DFT results

Crystal  Method  Calculated lower sheet's gap [eV]  Calculated upper sheet's gap [eV]
monolayer MoSeTe stacked on monolayer MoSi$_{2}$N$_{4}$  HSE06 with r2SCAN's spin-orbit shift  2.40  1.59